Calculated properties

[optB86b-vdW] 6-layer WS2 in the AbA/BcB/AbA/BcB/CaC/AbA stacking order, sites lettered from the bottom, anions in capitals (remark: not checked against measurements): lattice constant (fixed at the monolayer value) = 3.168 Å, out-of-plane potential difference (top minus bottom, in vacuum) = -172.6 mV, out-of-plane dipole moment per unit area P_2D (positive upward) = -1.528 pC/m
[r2SCAN+rVV10] bilayer of PtSSe (S-Pt-Se from the bottom) on GaS sliding from AbbA BcA to AbbA CaB stacking, sites lettered from the bottom, anions in capitals, strained to a common lattice (remark: not checked against measurements): lattice parameter = 3.591 Å, biaxial lattice strain on GaS = 0.40 %, biaxial strain in the PtSSe layer (S-Pt-Se from the bottom) = -0.44 %, magnitude of the electrostatic potential drop across a lone PtSSe layer on this lattice = 0.737 V, change in electrostatic potential difference across the slab (vacuum above minus vacuum below) = 106.2 mV, 2D ferroelectric polarization (half the magnitude of the out-of-plane dipole change per area on switching) = 0.470 pC/m